Ga2 H2 S1 Te1 (P1)
functional: HSE06+D3(BJ)
remark: doubtful: the cell is unstable against strain in DFT
bulk modulus: 19 GPa

N1 Ti1 V1 (P4/mmm)
functional: DFT-PBEsol
bulk modulus: 245 GPa

Al3 Ni1 Pt1 Ru1 (P4mm)
functional: SevenNet-l3i5 (machine-learned potential)
bulk modulus: 178 GPa

Au1 Nb2 V1 (P4/mmm)
functional: DFT-PBEsol
bulk modulus: 193 GPa

Ca1 Hg1 P2 Sr1 (Cmc2₁)
functional: DFT-PBEsol
bulk modulus: 52 GPa

L12 AuNi₃
functional: EAM (force field)
bulk modulus: 146 GPa

Al1 Ge1 Pd5 (P4/mmm)
functional: MACE-MPA-0 (machine-learned potential)
bulk modulus: 154 GPa

Ir2 Mg1 Ta1 (P4/mmm)
functional: PET-OMAD-S (machine-learned potential)
bulk modulus: 172 GPa

F6 O2 P1 Sb1 (P1̄)
functional: HSE06+D3(BJ)
bulk modulus: 11 GPa

Ti2 W7 (P3̄m1)
functional: EAM (force field)
bulk modulus: 238 GPa

Ge1 Ir2 Zn1 (Fm3̄m)
functional: SOGGA
bulk modulus: 256 GPa

In4NP2Sb (P-4m2)
functional: SevenNet-l3i5 (machine-learned potential)
bulk modulus: 61 GPa

Rb1 Sc1 Se2 (R3̄m)
functional: DFT-PBEsol
bulk modulus: 43 GPa

Al1 Cu4 Zn1 Zr2 (P3̄m1)
functional: PET-OMat-S (machine-learned potential)
bulk modulus: 123 GPa

Zn5 Zr1 (Cmmm)
functional: DFT-HSE06
bulk modulus: 90 GPa

Nb3 Ti1 (Fm3̄m)
functional: DFT-PBEsol
bulk modulus: 163 GPa

Ta2NbSi6 (C222)
functional: PET-OMat-S (machine-learned potential)
bulk modulus: 178 GPa

Ca1 Ge1 Mg1 (F4̄3m)
functional: PET-OMat-S (machine-learned potential)
bulk modulus: 36 GPa

Ba3 O2 S4 Sr3 (Cm)
functional: DFT-PBEsol
bulk modulus: 51 GPa

As1 Bi1 Sr2 Zn1 (Cmc2₁)
functional: DFT-PBEsol
bulk modulus: 36 GPa

Mg2BeHgZn2Te3S3 (P1)
functional: PET-OMAD-S (machine-learned potential)
bulk modulus: 53 GPa

Au10 Co1 Ni1 (I4/mmm)
functional: DFT-PBEsol
remark: not the ground state
bulk modulus: 178 GPa

Cu2 O4 Si1 Zn1 (C2/m)
functional: PBE0
bulk modulus: 164 GPa

Ag3 Br5 Na2 (C2/m)
functional: MACE-MPA-0 (machine-learned potential)
bulk modulus: 29 GPa